Calculated properties

Compound, Functional, Remark, Shortest Fe-Fe distance [Å]
the Σ29 (730)[001] symmetric tilt grain boundary in bcc Fe, DFT-r2SCAN, r2SCAN probably overstates its magnetism, 2.35